Formula, Symmetry, Case, Theory, Remark, Result
tetragonal Zn8Pd(100) surface, I4/mmm, slab thickness = 8.1 Å, HISS, doubtful: it includes the strain energy of another functional's geometry, γ_surf 1.03 J/m2
Ga7PAs6, Cm, "neutral Ga vacancy (site 6 of 7), 42-atom cell", BLYP, doubtful, total spin magnetic moment of the cell 0.007 μB; largest local spin magnetic moment μ_spin 0.001 μB